Calculated properties

Crystal, Case, Theory, Result
product adduct in the gas-phase ligand-exchange reaction of AlHF2 with SiH4 to give AlH2F and SiH3F, singlet spin state, ωB97X-D3(BJ), distance between the Si and F atoms that become bonded in the reaction 1.68 Å; MBO(Si–F) for the bond formed during the reaction 0.80
gas-phase ligand exchange between IrH3F3 and SiH4 to form IrH4F2 and SiH3F, -, ωB97X-D3(BJ), r_Si–F (new bond in product 2) 1.61 Å; Mayer bond index for the Si-F bond formed in the second product 1.06; Hirshfeld (stockholder) charge on the second product's Si atom 0.43 e
transition state of the gas-phase ligand exchange AlF3 + Si(CH3)3(N(CH3)2) → Al(N(CH3)2)F2 + SiF(CH3)3, on the singlet potential energy surface, ωB97X-D3(BJ), d(Si–F) of the forming bond 1.83 Å; forming-bond Si-F Mayer BO 0.57
prereaction complex for the ligand exchange SiF2(CH3)2(g) + Al(CH3)3(g) → SiF(CH3)3(g) + Al(CH3)2F(g), singlet spin state, ωB97X-D3(BJ), length of the Si–F bond that is cleaved in the reaction 1.65 Å; Si–F Mayer BO (bond cleaved in the reaction) 0.89; length of the Al–C bond that is cleaved in the reaction 1.97 Å; Al–C Mayer BO (bond cleaved in the reaction) 1.02; distance between the Si and C atoms that become bonded in the reaction 3.66 Å; MBO(Si–C) for the bond formed during the reaction 0.00
intermediate in the aqueous cleavage of the Si-F bond of Si(OH)3-F by OH⁻, "no further explicit waters, etchant at 1 mol/L, associative path; at this point: adduct", B3LYP-D4/C-PCM, Si–F distance to the leaving group 1.791 Å
the transition state of the gas-phase ligand exchange RuF5 + SiH3N(CH3)2 → Ru(N(CH3)2)F4 + SiH3F, quartet path, ωB97X-D3(BJ), d(Si–F) of the forming bond 1.80 Å; forming-bond Si-F Mayer BO 0.62
gas-phase formation of SiClF3 and CH4 from SiClF2CH3 and HF by protonolysis, -, ωB97X-D3(BJ), new Si–F bond length in the first product 1.57 Å; MBO of the newly formed Si–F bond in product 1 1.19; partial atomic charge (Hirshfeld) on Si in product 1 0.59 e; r_H–C (new bond in product 2) 1.10 Å; Mayer bond index for the H-C bond formed in the second product 1.00